Simulation summary

Sc5CoAg4(110) surface (P4/mmm), 4.6 Å thick film / GGA-PBEsol / mean density of states in a window of roughly ±0.2 eV centred on E_F: 1.023 states/eV per atom / maximum spin magnetic moment on a single atom: 0.000 Bohr magnetons
WRh2Co(010) surface (Ama2), 9.2 Å thick film / BEEF-vdW / mean density of states in a window of roughly ±0.2 eV centred on E_F: 1.071 states/eV per atom / spin polarization near the Fermi level: 3.79 %
InSn3Se4(110) surface (P4/mmm), 14.8 Å thick film / r²SCAN (remark: doubtful: the k-mesh, or the interpolation on it, may be too coarse) / mean density of states in a window of roughly ±0.2 eV centred on E_F: 0.226 states/eV per atom
TaCu5 (P4/mmm), (110) surface, 5.7 Å film / GGA-PBEsol (remark: doubtful) / mean density of states in a window of roughly ±0.2 eV centred on E_F: 0.502 states/eV per atom
Au8Ag(110) surface (I4/mmm), 18.3 Å thick film / WC (remark: doubtful) / mean density of states in a window of roughly ±0.2 eV centred on E_F: 0.258 states/eV per atom
TaWGe (P-62m) / GGA-PBEsol / mean density of states in a window of roughly ±0.2 eV centred on E_F: 0.338 states/eV per atom / Voigt–Reuss–Hill shear modulus: 111.7 GPa / modulus of elasticity (Hill average): 290.9 GPa / elastic stiffness constant C11: 389.1 GPa / elastic stiffness constant C12: 179.7 GPa / elastic stiffness constant C13: 184.8 GPa
Sr2PdAg, film with its surfaces parallel to the (110) planes, ≈13 Å thick, Ag → Au substitution at the outermost Ag sites / r²SCAN (remark: doubtful) / mean density of states in a window of roughly ±0.2 eV centred on E_F: 0.528 states/eV per atom
Ta3Nb2Au (P4/mmm), (101) surface, 12.6 Å film / HSE / mean density of states in a window of roughly ±0.2 eV centred on E_F: 0.748 states/eV per atom
BaInTeO6(11-20) surface (P312), 8.2 Å thick film / DFT-LDA / mean density of states in a window of roughly ±0.2 eV centred on E_F: 1.077 states/eV per atom
LaZrNi2Ge2 (P-3m1) / HISS / mean density of states in a window of roughly ±0.2 eV centred on E_F: 0.315 states/eV per atom
MgCu3Ga2(10-10) surface (P63/mmc), 10.8 Å thick film / GGA-PBEsol / mean density of states in a window of roughly ±0.2 eV centred on E_F: 0.309 states/eV per atom
Pt2CuGa (I4/mmm) / HSE / mean density of states in a window of roughly ±0.2 eV centred on E_F: 0.197 states/eV per atom / average v_F: 12.28 10⁵ m/s
LaRh2CoGa4(11-20) surface (R-3m), 10.4 Å thick film / HSE / mean density of states in a window of roughly ±0.2 eV centred on E_F: 0.416 states/eV per atom
MgPt5Ag2 (I4/mmm), (100) surface, 5.9 Å film / GGA-PBEsol / mean density of states in a window of roughly ±0.2 eV centred on E_F: 0.926 states/eV per atom
Pt2Ag(11-20) surface (P-3m1), 12.4 Å thick film / optB88-vdW / mean density of states in a window of roughly ±0.2 eV centred on E_F: 1.142 states/eV per atom
La6Co2Ni(10-10) surface (P-31m), 11.9 Å thick film / r²SCAN / mean density of states in a window of roughly ±0.2 eV centred on E_F: 1.075 states/eV per atom